DFT results

According to transition-state theory on HSE06-D3(BJ)//r2SCAN+rVV10, the reaction [C8H17O3P]H* + RuO4 → [C8H17O3P]ORuO2(OH)* at a full inhibitor layer of octylphosphonic acid (bound by OctPO3H2 + OH* → PC8H18O3* + H2O; 4.1 per nm²), less one molecule per cell, on amorphous SiO2 with 4.1 OH per 100 Å² of surface (supercell area 1.45 nm², p_gas = 10 Pa) (remark: not checked against measurements; an unconfirmed saddle; one patch of a glass that a learned potential made; the reference layer relaxed to a lower form; the slab has a lower form; with estimated vibrations) has a kB T² d ln k/dT for the reaction from the adsorbed state at 250 °C of 1.15 eV, a log k (base 10, k in s⁻¹) for the surface reaction from the adsorbed state at 250 °C of 0.9, a log kb (base 10, backward reaction, s⁻¹) at 250 °C of -10.4 and a log10 γ (γ = reaction probability per collision) at 250 °C of -10.0.
At the transition-state theory on ωB97M-V//r2SCAN+rVV10 level, the reaction N-H* + SiH4 → N-SiH3* + H2 on non-crystalline Si3N4 with 4.3 surface NH2 and 4.3 surface NH per square nanometer (supercell area 1.16 nm², p_gas = 10 Pa) (remark: r2SCAN+rVV10 missed its lab check on sticking probabilities; its edge-sharing tetrahedra may be unusually reactive; one patch of a glass that a learned potential made; the saddle may be that of another motion; the slab has a lower form) shows a kB T² d ln k/dT for the reaction from the adsorbed state at 250 °C of 1.57 eV, a log k (base 10, k in s⁻¹) for the surface reaction from the adsorbed state at 250 °C of -4.1, a log kb (base 10, backward reaction, s⁻¹) at 250 °C of -9.6 and a log10 γ (γ = reaction probability per collision) at 250 °C of -15.8.